We ran hybrid DFT (HSE06) on ZrPbO4 [I4_1md] and found that its a-axis length is 6.923 angstrom, its c-axis length is 6.666 angstrom, its mass density is 7.535 g/cm³, its average nearest-neighbour interatomic distance is 2.109 angstrom and its minimum distance between any two atoms is 2.095 angstrom. We ran mBEEF on PuRu [Pm-3m] (remark: doubtful) and found that its density of states within about 0.2 eV of the Fermi energy is 2.310 states/eV per atom, its average Fermi velocity is 1.888 10⁵ m/s, its spin polarisation of the electronic states near the Fermi level is 76.30 % and its largest atomic spin magnetic moment is 5.101 μ_B.